When a neutral vacancy on the Zr sublattice (next to 5 Ge, 5 Ti and 5 Zr) in ordered Zr$_{2.5}$Ti$_{2.5}$Ge$_{3}$ (space group Amm2) (32-atom host supercell, chemical potentials taken from the elemental phases) is calculated with LDA (remark: doubtful: it includes the strain energy of another functional's geometry), the formation energy is 3.82 eV.

When a neutral vacancy on the P sublattice in Ba$_{3}$As$_{2}$P (space group P$\bar{6}$2m) (36-atom host supercell, chemical potentials taken from the elemental phases) is calculated with r²SCAN+D4, the formation energy is 2.28 eV.